Calculated properties

- clean (110) facet of Mo, reaction Hf(NMe2)4 → C8H23HfN4* + H* (by C-H scission; Hf(NMe2)4 = tetrakis(dimethylamido)hafnium) at a full inhibitor layer of acetylacetone (enol) (bound by Hacac → C5H7O2* + ½ H2; 3.3 per nm²), 1.54 nm² cell: optB88-vdW//r2SCAN+rVV10 (remark: not checked against measurements; a product has no bond to the surface, and might desorb) reaction energy (from the separated reactants to the adsorbed products) 0.27 eV
- surface step SiH3CH3(ads) → CH3(ads) + SiH3(ads) on CsCl-structured RuSi(110) with mixed Ru/Si termination: r2SCAN+rVV10//rev-vdW-DF2 (remark: not checked against measurements) reaction energy (each species adsorbed separately) 0.81 eV
- the reaction Al(CH3)2Cl* → Al(CH3)2* + Cl* on Al/Rh-terminated RhAl(110): RPBE//rev-vdW-DF2 (remark: this method puts whole depositions too far uphill) reaction energy (each species adsorbed separately) 0.13 eV
- *CCHCH2CCCH2CH2CHO → *CCHCH2CCCH2CH2CO + *H over Ru(0001): r2SCAN+rVV10//rev-vdW-DF2 (remark: not checked against measurements) reaction energy (each species adsorbed separately) -0.54 eV
- aluminum–ligand bond scission Al(N(CH3)2)(CH3)2* → Al(CH3)2* + N(CH3)2* on Al/Sc-terminated Al3Sc(111): optB88-vdW//rev-vdW-DF2 (remark: this method puts whole depositions too far uphill) reaction energy (each species adsorbed separately) 0.25 eV
- bond scission in Si3H8* to give SiH3SiH2* and SiH3* on Si-terminated TaSi2(10-12) with a pre-existing Cl adlayer of 9.2 atoms per nm², 1.53 nm² cell: RPBE//rev-vdW-DF2 (remark: not checked against measurements; the surface itself rearranges; it may split as it lands; the layer rearranges into a higher form than its reference, and a lower one may exist; may include a further rebuilding of the surface; the layer is metastable) reaction energy (each species adsorbed separately) 2.87 eV
- reaction Co(CH3CH(CH3)NCHCHNC(CH3)CH3)(iPr-dad)* → Co(iPr-dad)* + CH3CH(CH3)NCHCHNC(CH3)CH3* on Al/Co-terminated CoAl(110), iPr-dad: 1,4-diisopropyl-1,4-diazabutadiene: optB88-vdW//rev-vdW-DF2 (remark: this method puts whole depositions too far uphill; the program warned about an electronic state) reaction energy (each species adsorbed separately) -0.24 eV
- hydroxylated monoclinic HfO2(-111), with 2.3 terminal OH and 2.3 bridging OH per nm², reaction O-H* + MoCl5 → O-MoCl4* + HCl (first ligand exchange), 1.31 nm² cell: HSE06-D3(BJ)//r2SCAN+rVV10 (remark: not checked against measurements) reaction energy (from the separated reactants to the separated products, at the best site found) -2.78 eV
- (110) face of tungsten with a half monolayer of atomic oxygen adsorbed in threefold hollow positions (2×1 periodicity), reaction SiMe3(NMe2) → C5H14NSi* + H* (by C-H scission, on the surface's metal atoms; SiMe3(NMe2) = (dimethylamino)trimethylsilane), 1.13 nm² cell: r2SCAN+rVV10 (remark: not checked against measurements) reaction energy (from the separated reactants to the adsorbed products, with the surface annealed) -0.62 eV
- surface reaction BF* + H* → HF* + B* on the Ir(111) surface: rev-vdW-DF2 (remark: not checked against measurements) reaction energy (each species adsorbed separately) 2.23 eV
- CH3NH(ads) → CH3(ads) + NH(ads) on NiSi2(111) with Si termination: r2SCAN+rVV10//rev-vdW-DF2 (remark: not checked against measurements) reaction energy (each species adsorbed separately) 0.17 eV
- otherwise clean Si(001)-2×1, with one C atom as the first atom's partner in its dimer, reaction H* + H* → H2(g) (recombinative desorption) at neighbouring atoms of two dimers in one row (Si-H and Si-H), 2.36 nm² cell: rev-vdW-DF2//r2SCAN+rVV10 (remark: not checked against measurements) reaction energy (to the separated products) 1.41 eV, reaction energy (to the adsorbed products, before desorption) 1.42 eV, desorption energy of the gaseous product -0.02 eV
- reaction chain-C6* → 2 CCC* on Al/Ir-terminated IrAl(110), chain-C6: a chain of bare carbon atoms: optB88-vdW//rev-vdW-DF2 (remark: not checked against measurements) reaction energy (each species adsorbed separately) 0.85 eV
- reaction HMe-amd* → Me-amd* + H* on Ni(111), HMe-amd: N,N'-dimethylacetamidine, Me-amd: N,N'-dimethylacetamidinate: RPBE//rev-vdW-DF2 (remark: not checked against measurements) reaction energy (each species adsorbed separately) -0.46 eV
- the reaction hfac* + CH3OH* → Hhfac* + CH3O* on Rh(111), Hhfac: hexafluoroacetylacetone (enol), hfac: hexafluoroacetylacetonate: RPBE//rev-vdW-DF2 (remark: not checked against measurements) reaction energy (each species adsorbed separately) 0.05 eV
- reaction Mo(CH3NCH2)(N(CH3)2)3* → Mo(N(CH3)2)3* + CH3NCH2* on Si-terminated hexagonal MoSi2(10-11): RPBE//rev-vdW-DF2 (remark: this method puts whole depositions too far uphill) reaction energy (each species adsorbed separately) -1.17 eV
- the reaction SiHN(C(CH3)(NCH(CH3)2))(CH(CH3)2)* → iPr-amd* + SiH* on Ni-terminated δ-Ni2Si(100) (axes b < a < c), iPr-amd: N,N'-diisopropylacetamidinate: optB88-vdW//rev-vdW-DF2 (remark: not checked against measurements) reaction energy (each species adsorbed separately) -0.02 eV
- five-coordinate site of α-AlF3(01-12), ligand transfer F* + TiCl4 → Cl* + TiFCl3, which hands Cl to a top Al atom (originally bonded to 5 F), 1.92 nm² cell: r2SCAN+rVV10 (remark: not checked against measurements; the ligand ends on another atom) reaction energy (from the separated reactants to the separated products) 0.14 eV, desorption energy of the gaseous product 0.67 eV
- conversion of Co(CH3N(CH2)CH2CH2N(CH3)CH3)Cl2* to CoCl2* plus CH3N(CH2)CH2CH2N(CH3)CH3* on the CoSi2(111) slab terminated by silicon: rev-vdW-DF2 (remark: this method puts whole depositions too far uphill) reaction energy (each species adsorbed separately) -0.49 eV
- the reaction Si3H8* → SiH3SiH2SiH2* + H* on Si/Ti-terminated C54-TiSi2(131) (axes a < b < c): r2SCAN+rVV10//rev-vdW-DF2 (remark: not checked against measurements; a bond is so stretched that an adsorbate may be little more than its pieces) reaction energy (each species adsorbed separately) -0.50 eV
- clean (111) facet of Cu, reaction Hf(NMe2)4 → C8H23HfN4* + H* (by C-H scission; Hf(NMe2)4 = tetrakis(dimethylamido)hafnium) at a full inhibitor layer of pivalic acid (bound by tBuCOOH → C5H9O2* + ½ H2; 3.4 per nm²), less one molecule per cell,, 1.48 nm² cell: r2SCAN+rVV10 (remark: not checked against measurements; no path to this product was searched; the inhibitors move aside, over an unknown barrier) reaction energy (from the separated reactants to the adsorbed products) -1.55 eV
- H transfer from adsorbed CH3CCHC to the Ni/Si-terminated NiSi(010) surface (unit cell with b < a < c) to give CH2CCHC* and H*: RPBE//rev-vdW-DF2 (remark: not checked against measurements) reaction energy (each species adsorbed separately) 0.37 eV
- amorphous SiO2 film surface with an areal OH density of 4.1/nm², reaction [C4H9O3P]H* + HfCp(NMe2)3 → [C4H9O3P]Hf(C5H5)(NMe2)2* + HNMe2 (HfCp(NMe2)3 = (cyclopentadienyl)tris(dimethylamido)hafnium) at a full inhibitor layer of butylphosphonic acid (bound by BuPO3H2 + OH* → PC4H10O3* + H2O; 3.4 per nm²), 1.45 nm² cell: ωB97M-V//r2SCAN+rVV10 (remark: not checked against measurements; one patch of a glass that a learned potential made; the slab has a lower form) reaction energy (from the separated reactants to the adsorbed products) -2.37 eV, reaction energy (from the separated reactants to the separated products) -1.70 eV
- reaction AlCpCl2* → AlCl2* + (Cp)* on Al-terminated RuAl(100): RPBE//rev-vdW-DF2 (remark: this method puts whole depositions too far uphill) reaction energy (each species adsorbed separately) 0.28 eV
- dissociation of Al(CH3CH(CH2)CH3)Br2* into Al(CH3CH(CH2)CH3)Br* and Br* on Al-terminated Al3Ti(110): rev-vdW-DF2 (remark: this method puts whole depositions too far uphill) reaction energy (each species adsorbed separately) 0.12 eV
- Ge(100)(2×1)-Cl, one Cl atop each dimer atom, etch step (*Ge)2GeCl2 → the surface without it + GeCl2(g) (GeCl2 leaving; once the site has reacted with 1 HCl), 1.28 nm² cell: HSE06-D3(BJ)//r2SCAN+rVV10 (remark: r2SCAN+rVV10 missed its lab check on desorption; includes the strain of a crowded layer) reaction energy (to the separated products) 2.12 eV, desorption energy of the gaseous product 0.77 eV
- the reaction C2H2* → CHC* + H* on N/Ti-terminated TiN(100): optB88-vdW//rev-vdW-DF2 (remark: not checked against measurements) reaction energy (each species adsorbed separately) 0.31 eV
- surface reaction AlCl3* → AlCl2* + Cl* on the Al-terminated γ-TiAl(110) surface: rev-vdW-DF2 (remark: this method puts whole depositions too far uphill) reaction energy (each species adsorbed separately) 0.16 eV
- Si(100)-(2×1), with one H on each dimer atom, etch step (*Ge)(*Si)(*SiH)SiH + H(g) → (*Ge)(*SiH)SiH2 + *Si• (H• breaking the Si-Si back bond; Ge in place of one of the site's Si neighbours), 1.18 nm² cell: RPBE//r2SCAN+rVV10 (remark: not checked against measurements) reaction energy (from the separated reactants to the product) -0.90 eV
- CH3NC* → CH2NC* + H* step on the Si-terminated RhSi(011) slab (MnP prototype, axes b < a < c): r2SCAN+rVV10//rev-vdW-DF2 (remark: not checked against measurements) reaction energy (each species adsorbed separately) 0.04 eV
- HfSiO4 with an amorphous structure, reaction Hf-O + H2 → Hf-H + H-O of one molecule with one Hf-O bond, at one 2.24 Å bond picked as typical, with the attacked Hf bonded to 6 O, and the leaving O to 1 Si and 2 Hf at angles of 104° and 127° to the bond: r2SCAN+rVV10 (remark: this method missed its lab check on reaction energies; a learned potential made the glass; other bonds change too; the search is unsure in glasses with a metal; the attacked bond doesn't fully break) reaction energy (from the free gas and the empty glass, negative if favourable) 1.42 eV
- the reaction cyclo[CH2CH2CHCHCH]* → CpH* + H* on Hf/N-terminated HfN(100): r2SCAN+rVV10//rev-vdW-DF2 (remark: not checked against measurements; the program warned about an electronic state) reaction energy (each species adsorbed separately) -0.29 eV